Calculations on a vacancy on the N sublattice paired with interstitial H in hexagonal BN (at the measured lattice, charge +1, spin 1/2, about Cs symmetry, nucleus: B with 3 N at 1.43 to 1.47 Å, 2.43 Å from the atom with the most spin, mean of 2 alike) with HSE06 (remark: this charge is never the stable one) yield a quadrupole coupling eQVzz/h of ¹¹B of 3.63 MHz, a field-gradient asymmetry η of 0.27, a net spin on the atom (in its Voronoi cell) of 0.011 electrons, a net s spin on the atom (in its PAW sphere) of 0.003 electrons and a net p spin on the atom (in its PAW sphere) of 0.008 electrons.
Calculations on B on the Ga site paired with a vacancy on the Ga sublattice in wurtzite GaN (charge -2, spin 1/2, about C1 symmetry, nucleus: B with 4 N at 1.60 to 1.66 Å, part of the defect, 1.6 Å from the atom with the most spin) with r2SCAN on HSE06 geometries yield a quadrupole coupling eQVzz/h of ¹¹B of -0.31 MHz and a net spin on the atom (in its Voronoi cell) of -0.015 electrons.
With HSE06, we obtain for Au on Si's site next to B on Si's site in diamond cubic Si (space group Fd-3m) (charge 0, spin 1, about C1 symmetry, nucleus: B with 3 Si at 2.05 to 2.06 Å and 1 Au at 2.27 Å, part of the defect and with the most spin) (remark: the ground state is unsure) a quadrupole coupling eQVzz/h of ¹¹B of 1.05 MHz, a field-gradient asymmetry η of 0.24, a net spin on the atom (in its Voronoi cell) of 0.337 electrons, a net s spin on the atom (in its PAW sphere) of 0.012 electrons and a net p spin on the atom (in its PAW sphere) of 0.158 electrons.
With r2SCAN on HSE06 geometries, we obtain for B on the Si site paired with O on the N site in beta-Si$_{3}$N$_{4}$ (charge -1, spin 1/2, on the N site with 3 Si at a mean 1.74 Å, about C1 symmetry, nucleus: B with 3 N at 1.52 to 1.55 Å and 1 Si at 2.27 Å, part of the defect and with the most spin) (remark: this charge is never the stable one) a quadrupole coupling eQVzz/h of ¹¹B of 0.32 MHz and a net spin on the atom (in its Voronoi cell) of 0.499 electrons.
Calculations on B on the Si site paired with a vacancy on the O sublattice in Si$_{2}$N$_{2}$O (space group #36) (charge 0, spin 1/2, about C1 symmetry, nucleus: B with 3 N at 1.47 to 1.48 Å, part of the defect, 3.75 Å from the atom with the most spin) with HSE06 yield a quadrupole coupling eQVzz/h of ¹¹B of 3.33 MHz, a field-gradient asymmetry η of 0.06, a net spin on the atom (in its Voronoi cell) of 0.023 electrons and a net p spin on the atom (in its PAW sphere) of -0.001 electrons.
Calculations on B on C's site next to a vacancy of C in 4H-SiC (space group P63mc) (4H polytype, charge 0, spin 1/2, on the quasi-cubic site of C and the quasi-cubic site of C, about C1 symmetry, nucleus: B with 4 Si at 1.92 to 1.96 Å, part of the defect, 3.53 Å from the atom with the most spin) with r2SCAN on HSE06 geometries yield a quadrupole coupling eQVzz/h of ¹¹B of 0.76 MHz and a net spin on the atom (in its Voronoi cell) of 0.003 electrons.
Calculations on B on Si's site next to a vacancy of O in α-quartz SiO2 (space group P3221) (charge 0, spin 1/2, about C1 symmetry, nucleus: B with 3 O at 1.36 to 1.37 Å, part of the defect, 3.6 Å from the atom with the most spin) with HSE06 yield a quadrupole coupling eQVzz/h of ¹¹B of 3.31 MHz, a field-gradient asymmetry η of 0.08, a net spin on the atom (in its Voronoi cell) of 0.022 electrons and a net p spin on the atom (in its PAW sphere) of -0.001 electrons.
With r2SCAN on HSE06 geometries, we obtain for B on the Hf site in baddeleyite-type HfO$_{2}$ (charge 0, spin 1/2, about C1 symmetry, nucleus: B with 3 O at 1.37 to 1.40 Å and 1 Hf at 2.54 Å, part of the defect, 3.39 Å from the atom with the most spin) a quadrupole coupling eQVzz/h of ¹¹B of 3.45 MHz and a net spin on the atom (in its Voronoi cell) of 0.000 electrons.
With r2SCAN on HSE06 geometries, we obtain for B on the Ge site paired with a vacancy on the Si sublattice in zinc blende Si$_{0.5}$Ge$_{0.5}$ (an ordered alloy, charge 0, spin 1/2, about Cs symmetry, nucleus: B with 3 Si at 2.03 Å, part of the defect, 4.38 Å from the atom with the most spin) a quadrupole coupling eQVzz/h of ¹¹B of 3.67 MHz and a net spin on the atom (in its Voronoi cell) of 0.000 electrons.
Calculations on B on the Mg site in rock salt MgO (charge 0, spin 1/2, about C3v symmetry, nucleus: B with 3 O at 1.53 Å and 3 Mg at 2.53 Å, part of the defect and with the most spin) with HSE06 yield a quadrupole coupling eQVzz/h of ¹¹B of -1.51 MHz, a field-gradient asymmetry η of 0.00, a net spin on the atom (in its Voronoi cell) of 0.664 electrons, a net s spin on the atom (in its PAW sphere) of 0.132 electrons and a net p spin on the atom (in its PAW sphere) of 0.277 electrons.